Computed values

## YTiGe (I4/mmm), (100) slab, 4.0 Å slab
HSE12 results
maximum local spin moment: 1.311 μ_B

## Pd5Ag, (010) film, ~12 Å thick
r2SCAN results
calculated bandgap energy: 0.00 eV

## Y2Au3Zn4Al (C222)
r2SCAN results
lattice constant a: 5.644 Å
b lattice parameter: 5.668 Å
cell parameter along the c axis: 11.78 Å

## KHBrI (Pm), Cl(I), 1 of 8 replaced
PBEsol results
energy of substitution: -0.73 eV

## MgRhIn2 (Cmcm)
HSE06 results
density of states N(E) averaged over approximately EF ± 0.2 eV: 0.291 states/eV per atom

## KFeCr2O8 (C2/m), neutral Cr interstitial, 36-atom cell
PBEsol results
remark: not the ground state
M_tot per cell: 17 μ_B
maximum local spin moment: 3.525 μ_B

## Hf2Rh6C (Fm-3m)
HSE12 results
density of states N(E) averaged over approximately EF ± 0.2 eV: 0.491 states/eV per atom

## PtNi2Cu3 (Cm), Pt(Cu)⁰ (site 3 of 3), supercell of 36 atoms
PBEsol results
remark: doubtful: the cells may be in different spin or electronic states, so their differences needn't come from the stated change
density of states N(E) averaged over approximately EF ± 0.4 eV: 1.168 states/eV per atom
M_tot per cell: 0.697 μ_B

## AuCu2 (I41/amd)
MACE-MPA-0 (machine-learned potential) results
formation enthalpy: -0.03 eV per atom

## Cs2AgCuO4 (Amm2), (010) slab, 7.8 Å slab
r2SCAN+rVV10 results
electron affinity (EA): 2.85 eV

## TaPd2 (Immm), Mn substituting for Pd, 1 in 18
r2SCAN+rVV10 results
energy of substitution: 0.87 eV

## Cs2Tl3I2Br3 (C2/m)
HSE06 results
E_mix (ref. Cs2Tl3I5 and Cs2Tl3Br5, both C2/m): 7.835 meV per atom

## TaNb2WS8 (Imm2)
optB88-vdW results
density of states N(E) averaged over approximately EF ± 0.4 eV: 0.573 states/eV per atom

## Hf2Fe3Pt (P63/mmc), Ru substituting for Fe, 1 in 18
PBEsol results
remark: doubtful
energy of substitution: -0.03 eV

## Cr2MoVN4 (P-6m2)
MACE-MPA-0 (machine-learned potential) results
c44: 128.2 GPa
isotropic Poisson ratio (VRH): 0.301
longitudinal wave velocity of the polycrystalline aggregate: 8.344 km/s
polycrystalline transverse sound velocity: 4.450 km/s
θD from the mean sound velocity: 712.9 K

## Sc12TiIn3 (P4/mmm), Mg substituting for In (site 1 of 2), 1 in 6
r2SCAN+SOC results
energy of substitution: 1.45 eV

## Rb2CaMgSb2 (P-4m2), Vac(Sb)⁰, supercell of 24 atoms
LDA results
remark: doubtful
M_tot per cell: 0.319 μ_B
maximum local spin moment: 0.067 μ_B

## ZrTaCoSi2 (I-4m2), Zn(Co), 1 of 5 replaced
r2SCAN results
density of states N(E) averaged over approximately EF ± 0.4 eV: 0.563 states/eV per atom
spin polarisation of the electronic states near the Fermi level: -0.14 %
M_tot per cell: 8.718 μ_B
maximum local spin moment: 1.606 μ_B

## CuInAl4O8 (F-43m), Vac(Cu)⁰, 56-atom host supercell, chemical potentials taken from the elemental phases
PET-OMat-S (machine-learned potential) results
defect formation energy: -0.18 eV

## Zr4VN4 (I4/m)
PET-OMat-S (machine-learned potential) results
formation enthalpy: -1.50 eV per atom

## CoPdNi4 (P3m1)
HSEsol results
magnetization M: 0.87 Bohr magnetons per atom

## TiCoGe (Pnma), (100) slab, 12.3 Å slab
PET-OMat-S (machine-learned potential) results
E_surf: 1.99 J m-2

## Pd7Ag6 (R-3m), (10-11) slab, 13.3 Å slab
HSE12s results
calculated bandgap energy: 0.00 eV

## Ca4Ga2Al (R-3m), (10-11) slab, 8.7 Å slab
WC results
density of states N(E) averaged over approximately EF ± 0.2 eV: 1.170 states/eV per atom

## beta1-trinickel silicide, Cu(Ni), 1 of 24 replaced
PBEsol results
energy of substitution: 0.43 eV

## La4Au2Ag3 (P-3m1)
PET-OMAD-S (machine-learned potential) results
bulk modulus: 65 GPa

## KFeMo2O8 (P-3)
HSE06 results
calculated maximum bandgap in the neighbourhood of the Fermi energy: 3.640 eV
calculated E_gap (HOMO-LUMO): 3.640 eV
maximum local spin moment: 4.218 μ_B

## Rh2PdSn (I4/mmm), Vac(Rh)⁰, 32-atom host supercell, chemical potentials taken from the elemental phases
PET-OMAD-S (machine-learned potential) results
defect formation energy: 0.56 eV

## TiVO4 (P-1), N substituting for O (site 3 of 4), 1 in 24
PBEsol+DMFT results
largest long-lived d-shell local moment in the paramagnetic state: 0.992 μ_B
max. instantaneous d moment: 1.602 μ_B

## TiV2Sn (P42/mmc), neutral vanadium antisite on the titanium site, supercell of 32 atoms
r2SCAN results
displacement d_max of the most displaced host atom: 0.158 Å

## zinc orthogermanate (Zn2GeO4) (I-42d)
PBEsol results
onset of the high-absorption region (α ≥ 10/μm): 3.392 eV
reflectance (589 nm): 14.33 %
optical constant n at 589 nm: 2.195
589 nm extinction coefficient: 0.202
optical constant n at 193 nm: 2.062
193 nm extinction coefficient: 0.483
measured: Zn2GeO4 (R-3): refractive index 1.802 (at 589 nm, greatest principal value)

## SrPb3TiVO8 (Amm2)
HSE06 results
calculated bandgap energy: 2.28 eV